DFT results

formula, space group, method, VB1–VB2 splitting [eV]
Cs3TlAu6S5, "P31m, No. 157", r²SCAN+rVV10, 0.13
C16H16N2O2, "P-1, No. 2", r²SCAN+rVV10, 0.02
Rb3Cd2Cl4F3, Imm2, r²SCAN+rVV10, 0.05
K4SnBr6, R-3c, r²SCAN+rVV10, 0.00
Ge4TeSe3, R3m, r²SCAN+rVV10, 0.21
RbLaCdO3, "P2_1/m, No. 11", DFT (r2SCAN), 0.00
C20H22B2N2O14, "P-1, No. 2", r²SCAN+rVV10, 0.04
C10H10Br4, "P2_1/c, No. 14", r²SCAN+rVV10, 0.00
AgAlSeS, "I2_12_12_1, No. 24", DFT (r2SCAN), 0.12
C9H13N3O4, P-1, r²SCAN+rVV10, 0.06
NaIn2PaBr8, P2/m, r²SCAN+rVV10, 0.38
BaAl2Se2S2, "Cccm, No. 66", r²SCAN+rVV10, 0.19
K4Ac3BiO8, "R-3m, No. 166", DFT (r2SCAN), 0.41
BaCaZnP2, "Cmc2_1, No. 36", r²SCAN+rVV10, 0.42
ScVO4, C2/m, DFT (r2SCAN), 0.01
YGeF7, "P2_1/c, No. 14", DFT (r2SCAN), 0.00
cesium zirconium phosphate, "R-3c, No. 167", DFT (r2SCAN), 0.00
Sr3Sb2Te2S4, "R-3m, No. 166", r²SCAN+rVV10, 0.38
Ca3InP3, "Pnma, No. 62", DFT (r2SCAN), 0.00
C16H15FN4O, P-1, r²SCAN+rVV10, 0.15
LaAu5S4, "P-1, No. 2", DFT (r2SCAN), 0.62
CsLaS2, "R-3m, No. 166", r²SCAN+rVV10, 0.00
Sr2SnSe3, "P-3m1, No. 164", r²SCAN+rVV10, 0.86
AgTlAt2, "I4/mcm, No. 140", r²SCAN+rVV10, 0.24
tristrontium magnesium disilicate, "P-3m1, No. 164", DFT (r2SCAN), 0.00
Cs2TbYS4, "P-3m1, No. 164", r²SCAN+rVV10, 0.00
Ag2MgF4, I4/mmm, DFT (r2SCAN), 0.03
Li2RaMg(PO4)2, "P-3, No. 147", DFT (r2SCAN), 0.00
Na2TiS3, C2/m, DFT (r2SCAN), 0.01
Cs2Y2ZrS6, "C2/m, No. 12", r²SCAN+rVV10, 0.00
ordered Cs0.5Rb0.25K0.25Br, "P2/m, No. 10", r²SCAN+rVV10, 0.00
C15H10N2O, P-1, r²SCAN+rVV10, 0.00